First-principles data

## monoclinic ordered Al₃Te₃.₅Se₀.₅ (space group Pm, #6)
r2SCAN+D3(BJ) results
remark: doubtful: it includes the strain energy of another functional's geometry
mixing energy relative to Al₃Se₄ and Al₃Te₄ in the R3̄m structure: 16.34 meV per atom